crystal; space group; functional; remark; density of states N(E) averaged over approximately E_F ± 0.4 eV [states/eV per atom]
trigonal tin germanide (SnGe2); P-3m1, No. 164; r2SCAN+rVV10; doubtful; 0.064